Calculated properties

alpha-quartz SiO2 (P3_221, #154), Ag-on-Si substitution, charge 0, spin 1/2, about C2 symmetry, nucleus: O with 2 Si at 1.61 Å, 2.57 Å from the atom with the most spin, mean of 2 alike / HSE06 hybrid DFT (remark: HSE06, which gave the structure, may spread the hole too far) / p-orbital spin population in the atom's PAW sphere 0.017 electrons